Simulation summary

Compound, Space group, Method, g(EF) [per eV per atom]
Y₅Fe₂Zn, I4/mcm, DFT-r2SCAN, 0.76
Zr₁₃Co₂, P1̄, DFT-r2SCAN, 0.99
ordered LaIn₁.₅Al₀.₅, Fmmm, DFT-r2SCAN, 0.49
CaScZn2, P4/mmm, DFT-r2SCAN, 0.59
Y2InS, R-3m, r2SCAN+rVV10, 0.46
La5PdSe4, I4/mmm, r2SCAN+rVV10, 0.69
CaCoPdSi₂, I4̄m2, DFT-r2SCAN, 0.39
Sc₃Au₄Zn₂, C2/m, DFT-r2SCAN, 0.52
Mg₆AgZn₂, P3̄m1, DFT-r2SCAN, 0.28
FePd₅Au₆, Immm, DFT-r2SCAN, 0.50
LaOsRhB2, F222, DFT-r2SCAN, 0.25
Ba₃Au₂Zn, P4/mmm, DFT-r2SCAN, 0.87